Simulation summary

compound, system, theory, remark, solution energy (taking up fluorite CeO2 and giving off monoclinic HfO2) [eV per Ce]
"freestanding HfO2 membrane with (001) faces and 6 cation layers, derived from the polar oIII polymorph (Pca2_1)", "polar axis c, 1×2 cell, with 2 × (OH⁻ added on the positive face and H⁺ added on the negative face), doped with 1 Ce for Hf per 52 Å² cell, dopants in the middle layers", r2SCAN+rVV10, not checked against measurements; includes a lasting rearrangement of the host, 0.532